AlP [P63mc], on the lattice of AlAs by r2SCAN meta-GGA → calculated band gap 2.37 eV; vs expt.: unstrained AlP (F-43m): band gap 2.52 eV (0 K, indirect)
monoclinic Fe3Co2Ni2 [Cm], +4.5% biaxial strain in the (010) plane, other dimensions held by DFT (PBEsol) → density of states at the Fermi level 1.188 states/eV per atom, spin polarisation near the Fermi level -74.04 %, largest spin moment on one atom 2.734 μB, energy relative to the unstrained cell 59.76 meV/atom, mean in-plane stress, positive in tension 17.15 GPa